## GaAlNi$_{2}$Mn$_{2}$Nb$_{2}$ in P$\bar{4}$m2
HSE12 results
remark: doubtful: the run may have ended in a false, metastable or unconverged electronic or spin state
electronic DOS in a window of about ±0.4 eV centered on the Fermi energy: 0.451 states/eV per atom

## YZn3 in Pnma, (001) surface, 14.9 Å film
DFT-LDA results
electronic DOS in a window of about ±0.2 eV centered on the Fermi energy: 0.622 states/eV per atom

## IrSr$_{2}$O$_{3}$, (100) film, about 7 Å thick (on the ordered crystal's own axes), with Cu for the outermost Ir
optB88-vdW results
electronic DOS in a window of about ±0.2 eV centered on the Fermi energy: 0.262 states/eV per atom

## Fe$_{2}$YGeP in I4mm, neutral antisite iron on the phosphorus sublattice (FeP), 25-atom cell, from the pure elements
r2SCAN meta-GGA results
remark: doubtful: the cells may be in different spin or electronic states, so their differences needn't come from the stated change
defect formation energy: 2.46 eV